Computed values

Formula  Symmetry  System  Functional  Remark  Result
4H-silicon carbide  -  complex formed by B substituting for Si and Sc substituting for Si, 4H polytype, charge -1, spin 1/2, on the hexagonal site of Si and the quasi-cubic site of Si, about Cs symmetry, nucleus: C with 1 B at 1.69 Å, 2 Si at 1.88 Å and 1 Sc at 2.15 Å, with the most spin  DD-PBE0 on HSE06 geometries  -  isotropic HFCC for ¹³C 67.3 MHz; ¹³C anisotropic hyperfine parameter b (A∥ = a + 2b) 54.7 MHz; Voronoi atomic spin population ρ 0.571 electrons
C  Fd-3m  O on C's site next to O on C's site, charge +1, spin 1/2, about Cs symmetry, nucleus: C with 4 C at 1.49 to 1.55 Å, 1.49 Å from the atom with the most spin  r²SCAN on HSE06 geometries  in a test radical the isotropic part was over 25% off the all-electron value  isotropic HFCC for ¹³C -24.3 MHz; ¹³C anisotropic hyperfine parameter b (A∥ = a + 2b) 0.87 MHz